Computed values

a free-standing (010) film of 6 cation layers cut from non-polar orthorhombic (Pbcn) ZrO2, indexed on a 5.0 × 5.6 × 5.2 Å cell, with 2 H2O taken up on each face per 26 Å² cell
functional: r2SCAN+rVV10
remark: not checked against measurements; the Pbcn crystal isn't quite a minimum; it may have no barrier to the lower form; sensitive to the arrangement of H; only metastable; the k-mesh can miss a band edge
electron affinity measured from the bulk E_C to the mean of the two surface vacuum levels: 1.21 eV

ionization of [Mg(C2O4)(H2O)4] in water to its conjugate base [Mg(C2O4)(OH)(H2O)3]⁻ and H⁺, ligand, in any protonation state: oxalate
functional: r2SCAN-D4/SMD//B3LYP-D4 with no outer waters and a literature proton hydration energy
remark: the same calculation in ωB97M-V/SMD missed its lab check; the method's mean absolute error on like measurements is 4.0 log units
−log₁₀ K_a (T = 25 °C): 15.1

Ti-O bond breaking by H3PO4(aq) in TiO2 modeled as a Ti(OH)3-OTi(OH)3 cluster, microsolvated by 2 extra waters, 1 mol/L etchant, metal binds the entering ligand first
functional: B3LYP-D4/C-PCM
remark: this method missed its lab check; B3LYP-D4 and ωB97M-V disagree, so the saddle may be misplaced; the metal has fewer neighbors than in many solids, so may react far more easily than its film; the metal may hold too few waters; ωB97M-V's barriers on metals are below measured ones; forms with a further bridge, which can be much lower, were left out
Gibbs free energy increase at 25 °C between the two points that define the ωB97M-V barrier: 24.8 kJ mol⁻¹

gaseous Rh(NH2)F5
functional: PBE0-D3(BJ)//ωB97X-D3(BJ)
remark: spin-contaminated
energy of the quartet relative to the doublet: 4.9 kJ/mol

bare GaN(10-10), ordered monolayer of the phosphonic acid C6H6F9O3P (R-PO(OH)2 → RPO3H* + H*, R = 1H,1H,2H,2H-perfluorohexyl, H* on a surface anion), 3.04 molecules per nm², 1 per cell
functional: r2SCAN+rVV10 on rev-vdW-DF2 geometries
remark: this kind of calculation missed its lab check; such changes were mostly too negative; protons moved, so the layer isn't quite the equation's product
coating-induced vacuum level shift without band bending: 2.44 eV

isolated Si adatom on fully H-terminated diamond(111), one H per top C atom
functional: PBEsol
remark: the same calculation in r2SCAN+rVV10 missed its lab check on barriers
minimum activation energy for surface diffusion by hopping: 0.066 eV

(0001)-oriented beta-Si3N4 with surface concentrations of 6.0 NH2/nm2 and 6.0 NH/nm2, reaction N-Si(NCO)3* + NH3 → N-Si(NCO)2(NH2)* + HNCO (co-reactant's ligand exchange; following N-H* + Si(NCO)4 → N-Si(NCO)3* + HNCO; the grafted Si is bonded to one NH of the surface), simulation cell of area 1.50 nm²
functional: r2SCAN+rVV10
remark: not checked against measurements
E_ads before reaction (negative = bound): -0.41 eV
ΔE from infinitely separated reactants to infinitely separated products for the best of the sites tested: 0.35 eV

amorphous InZnO_x (In/Zn = 2/1), In atom (bonded to 5 O; 3.09 Å from the defect) at an O vacancy holding one H (charge +1; as H on metal; the missing O was bonded to 3 In and 1 Zn; nearest metals In at 1.9 Å, In at 2.3 Å, In at 2.3 Å, Zn at 2.7 Å and In at 3.3 Å)
functional: LAK on r2SCAN geometries
remark: such values missed their lab check, which had only other elements; a learned potential made the glass
quadrupole coupling constant C_Q of ¹¹⁵In: 165 MHz

amorphous InGaO_x (In/Ga = 1/2), In atom (with a share of the trapped electrons; neighbours O at 2.12, 2.21, 2.23, 2.34 and 2.41 Å; nearest metal In at 2.78 Å; 2.61 Å from the defect) at interstitial H (charge -1; as a hydroxyl; nearest metals Ga at 2.4 Å, Ga at 2.6 Å, In at 2.6 Å, Ga at 2.7 Å and In at 3.0 Å)
functional: LAK ΔSCF on r2SCAN geometries
remark: not checked against measurements; a learned potential made the glass; metals trap two of the electrons, and in HSE06 such forms are almost never as stable as charge +1; without the cell's charged background, about 0.2 eV higher per unit of positive charge
core-electron binding energy shift ΔCEBE of In 3d from the In mean in the defect-free film: -0.32 eV

bare Ir(111), surface Ir atom (bonded to 9 Ir, and to Ir of the adsorbate; level with the adsorbate-free surface's top heavy atom; one of 2 alike) beside intact adsorbed (1,5-cyclooctadiene)(ethylcyclopentadienyl)iridium, coverage 0.63 per nm²
functional: r2SCAN on r2SCAN+rVV10 geometries
remark: partly dissociated, with a bond stretched by over 18%
net Bader charge of the iridium atom in the ground state: -0.11 e
Bader atomic charge q(Ir) in the core-hole final state, hole charge counted: -0.27 e
difference between the highest and lowest initial-state Ir 4f7/2 shifts of like atoms: 0.09 eV

hydroxylated monoclinic HfO2(-111), with 2.3 terminal OH and 2.3 bridging OH per nm², C atom (in C10H24N3W; bonded to 3 H and C; 2.3 Å above the adsorbate-free surface's top heavy atom; one of 3 alike) of the adsorbed product of the step O-H* + W(NtBu)2(NMe2)2 → O-W(NtBu)2(NMe2)* + HNMe2, coverage 0.76 per nm²
functional: HSE06 ΔSCF on r2SCAN+rVV10 geometries
remark: not checked against measurements; the product may have lower forms
core-level C 1s binding-energy shift (relative to C bonded to 3 H and C in gaseous W(NtBu)2(NMe2)2): -0.54 eV

A-type La2O3, Ir_La defect
functional: DD-RSH-CAM
remark: spin-orbit coupling matters here, and is left out; less sure for a partly filled d or f shell; r2SCAN misplaces the host's 4f levels; a charge may not be stable; the host's gap may be too wide
transition level ε(+2/+1) measured from the VBM: 2.32 eV
transition level ε(+2/+1) measured down from the CBM: 3.91 eV
transition level ε(+1/0) measured from the VBM: 2.53 eV
transition level ε(+1/0) measured down from the CBM: 3.71 eV

aqueous cleavage of the Si-C bond of SiF3-C2H5 (a cluster model of a low-k film, as made or after a plasma) by water, associative pathway in pure water, 3 extra explicit H2O
functional: ωB97M-V/C-PCM//B3LYP-D4
remark: this method missed its lab check; the change with temperature is unreliable
log10 k (Eyring, per bond, k in s⁻¹, 80 °C, pure water): -11.7
log10 k (Eyring, per bond, k in s⁻¹, 160 °C, pure water): -8.7

amorphous SiO2 with 4.1 Si-CH3 per nm², one impact of a neutral 25 eV Kr atom, normal incidence (θ = 0°), target point 0.1 Å from the highest Si atom, passing 1.28 Å from H 1.7 Å above the top and 1.40 Å from C 0.8 Å above the top, slab held at 0 K, depth below the uppermost host atom (negative values above it)
functional: r2SCAN molecular dynamics
remark: the total energy wasn't well conserved; one trajectory, not a mean; a learned potential made the glass
ΔE_pot(t = 343.4 fs): 7.75 eV

bare Au(111) surface, ordered monolayer of the amine C8H19N (R-NH2 → RNH2*, R = octyl), 3.92 × 10¹⁴ molecules/cm², 2 per cell
functional: r2SCAN+rVV10 on rev-vdW-DF2 geometries
remark: this kind of calculation missed its lab check; such changes were mostly too negative; without the herringbone reconstruction; not every molecule is bonded to the surface
coating-induced work function change: -1.71 eV

dimerized silicon (100)-(2×1) with one Si–H bond per dimer atom, reaction Si-H* + MgCp2 → Si-C5H5* + MgH(C5H5) (ligand's swap with surface hydrogen), simulation cell of area 1.18 nm²
functional: transition-state theory on HSE06-D3(BJ)//r2SCAN+rVV10 with a ωB97M-V cluster correction
remark: not checked against measurements
log10 of the rate constant (s⁻¹) for reaction from the adsorbed state at 100 °C: -7.8
log10 of the rate constant (s⁻¹) for reaction from the adsorbed state at 200 °C: -3.5
log10 of the rate constant (s⁻¹) for reaction from the adsorbed state at 300 °C: -0.6
log10 of the rate constant (s⁻¹) for reaction from the adsorbed state at 400 °C: 1.4

pristine TiN(100), band of the Ti-Cl stretch of Cl bonded to Ti (one mode per cell) at the reacting site after the step HfCl4 → HfCl3* + Cl*, simulation cell of 1.2 nm²
functional: PBEsol
remark: not checked against measurements; the product may have lower forms; less sure, as it couples to atoms that were held
integrated IR absorption intensity per cell, polarised along the surface normal: 9.8 km/mol

pristine AlN(10-10), band of the umbrella of CH3 bonded to N (mixed with the antisymmetric deformation of CH3 bonded to N; 7 modes per cell) at the reacting site after the step Hf(NMe2)4 → Hf(NMe2)3* + NMe2*, simulation cell of 0.9 nm²
functional: HSE06-D3(BJ)
remark: not checked against measurements; this method's intensities are noisy here, and weak ones by twofold or more; the product may have lower forms
integrated IR absorption intensity per cell, polarised along the surface normal: 2.7 km/mol

the product complex of the gas-phase ligand exchange ReCl5 + AlH(CH3)2 → ReHCl4 + Al(CH3)2Cl, triplet
functional: ωB97X-D3(BJ)
entropy relative to the separated reactants at 298 K and 1 bar: -169.6 J/(mol K)
bond length d_Cl–Al of the additional bond between the two reacting species: 2.31 Å
Mayer bond index of the additional Cl–Al bond joining the two reactants: 0.61
sum of Hirshfeld atomic charges Σq over the fragment from reactant 1: -0.04 e
total spin population on the atoms of the first reactant: 2.00

hydrolytic cleavage of the silicon–oxygen bond of the SiGe model compound SiH2(GeH3)-OH by H2O in an aqueous medium, in pure water, 3 extra waters treated explicitly, direct reaction without adduct formation, not the most favorable pathway found
functional: ωB97M-V/SMD//B3LYP-D4
remark: this method missed its lab check
Δ‡G at 25 °C (greatest increase from the reactants or any preceding local minimum): 94.4 kJ mol⁻¹

InAs, B_i defect, charge state +1, free-carrier scattering neglected, defect concentration 1 × 10²⁰ cm⁻³
functional: HSE06 (partly with r2SCAN force constants) + T-matrix and Boltzmann transport
remark: the same calculation in r2SCAN missed its lab check on dopants that give free carriers; the defect's scattering is probably a little low; from a small supercell, whose images affect the defect strongly
lattice thermal conductivity at 300 K with defect scattering from force-constant changes only (defect mass neglected): 11.8 W/mK

otherwise clean InSb(110) surface, reaction H2(g) + CH3* → H* + CH4(g) (exchange with a surface group; the molecule's H atom bonds to the surface group's C atom, and the rest of the molecule stays on the surface) at a surface In atom, H on an adjacent Sb, 1.80 nm² surface cell
functional: r2SCAN+rVV10
remark: not checked against measurements
reactant adsorption energy (negative if bound): -0.08 eV
reaction energy ΔE, separated reactants → separated products: -0.15 eV
reaction energy to the adsorbed product state, referenced to the separated reactants, before desorption: -0.36 eV
energy required to desorb the gaseous product: 0.21 eV

initially bare cubic TaN(100), then modified (N replaced by 3 Cl: 1.3 per nm²), recoil ejection of Cl from the surface, kick along the outward normal to the Cl atom, which has 1 Cl-Ta bond to the surface and is outermost, 0.77 nm² cell at 0 K
functional: r2SCAN molecular dynamics
remark: not checked against measurements; r2SCAN probably overstates the slab's magnetism
estimated final outward KE of ejected Cl following a recoil of 6.761 eV: 2.18 eV

alpha-Al2O3 in R-3c, No. 167, Na_Al defect, charge -1, spin 1/2, about C1 symmetry, nucleus: Al with 6 O at 1.78 to 2.03 Å, 1.96 Å from the atom with the most spin
functional: DD-PBE0 on HSE06 geometries
remark: the sign means little, as η is near 1
aluminum-27 nuclear quadrupole coupling eQV_zz/h: 4.51 MHz

the first transition state in the aqueous oxidation of the Ge-H bond of Ge(GeH3)(OH)2-H (a cluster model of germanium) by H2O2, 3 further explicit waters, etchant at 1 mol/L, multistep oxidation; at this point: Ge-O forms and 2 H transfers
functional: ωB97M-V/SMD//B3LYP-D4
WBI(Ge–H_leaving): 0.89
q_IAO(central Ge): 1.00 e
IAO charge on the leaving H: -0.12 e
Wiberg bond order (WBO) of the forming germanium–oxygen bond: 0.36

supported Mg_4 cluster on 1L PtSe2 (1T polytype), no reaction with the surface
functional: PBEsol
remark: the same calculation in r2SCAN+rVV10 missed its lab check; rests on an intact structure that is metastable against reacting with the surface; the flat form isn't level
heaped or upright form energy, taken relative to the flat-lying form: 0.01 eV

gas-phase dissociative ionization e⁻ + Ti(NMe2)3(SMe) → Ti(NMe2)2(SMe) + NMe2⁺ (rearranged) + 2 e⁻
functional: B2GP-PLYP-D3(BJ)//ωB97X-D3(BJ)
remark: not checked against measurements
0 K thermochemical threshold energy: 9.43 eV

Ni3Al in Pm-3m, No. 221, Al lattice sites left vacant at random, starting from ferromagnetic order, with defects on 23% of aluminum positions, or 5.8 out of 100 sites in the crystal
functional: PBEsol
shortest Al–Al distance: 3.37 Å
closest Al···Ni contact: 2.41 Å
shortest Ni–Ni distance: 2.33 Å

MgZn7Se8 in F-43m, interstitial Ta, an ordered alloy
functional: DD-RSH-CAM
remark: a lower state may be missing; this method missed its lab check on levels
0–0 transition energy for electron capture starting from charge state +3: 2.53 eV
lattice relaxation energy for electron capture by the +3 charge state: 0.26 eV
mean phonon energy of the q → q − 1 electron-capture transition with q = +3: 27 meV
lower-bound Huang-Rhys factor for capture of an electron by the defect with charge +3: 9.6
classical CC-diagram barrier to nonradiative electron trapping by a defect of charge +3: 5.06 eV
emission peak energy for radiative electron capture in charge state +3: 2.27 eV

SiH2CH3 adsorbed on Si-terminated Mo3Si(110) precovered with 11.1 C per nm², 1.35 nm² cell
functional: optB88-vdW//rev-vdW-DF2
remark: the same calculation in rev-vdW-DF2 missed its lab check on clean surfaces; the surface itself rearranges; the layer rearranges into a lower form than its reference; may include a further rebuilding of the surface
E_form (ref. CH4(g), SiH4(g), H2(g)): -0.54 eV
change in adsorbate binding energy from the clean surface (positive = weakened, negative = strengthened): 0.35 eV

Ir in place of one Si atom 4.2 Å below the Si-terminated TaSi2(10-12) surface
functional: rev-vdW-DF2
height of Ir relative to the top atomic plane of the clean surface: -3.96 Å
off-site displacement of Ir: 0.19 Å
minimum Ir–Si interatomic distance: 2.48 Å
minimum Ir–Ta interatomic distance: 2.63 Å
Ir Bader charge: -1.28 e
maximum displacement of the host atoms: 0.24 Å

amorphous indium gallium zinc oxide with an atomic ratio of In:Ga:Zn = 3:2:1, Ga atom (neighbours O at 1.85, 1.87, 1.88 and 2.24 Å; H at 1.71 Å; nearest metal In at 3.02 Å; 1.71 Å from the defect) at an O vacancy holding two H (charge 0; as two H on metals; the missing O was bonded to 1 In and 2 Ga; nearest metals Ga at 2.1 Å, In at 2.1 Å, Ga at 2.4 Å, Ga at 3.2 Å and In at 3.7 Å)
functional: r2SCAN ΔSCF
remark: not checked against measurements; a learned potential made the glass
core-electron binding energy shift ΔCEBE of Ga 2p from the Ga mean in the defect-free film: -0.02 eV